DFT results

Si dangling bond (backed by two Ge and one Si) with added CH3 near the interface of HfO2/SiO2 on Si0.75Ge0.25(001) strained to Si, depth 0.6 Å in Si0.75Ge0.25, interface 4 = lower (001) Si0.75Ge0.25 face meeting SiO2 by HISS (remark: one site in one model; the site was built around H, so may be tight; a lower structure may be missing; not checked against measurements) → passivation reaction energy (negative if exothermic) exchanging atoms with graphite and H2 molecules (Fermi level at mid-gap of Si0.75Ge0.25) -1.13 eV, passivation reaction energy (negative if exothermic) from CH4, releasing 1/2 H2 (Fermi level at mid-gap of Si0.75Ge0.25) 0.32 eV